First-principles data

## Co3P4O14 (space group P2_1/c, #14)
r2SCAN+U results
conduction-band effective mass along a: 2.7 mₑ